Bi2N2Se3 (P-1) by r²SCAN+rVV10 => electron mass within layers 0.14 m_e, electron density of states mass 0.53 m_e, effective density of conduction states at 300 K 9.7e+18 per cm³, distance to the next conduction band 0.42 eV, hole mass 1.1 m_e, hole mass within layers 0.99 m_e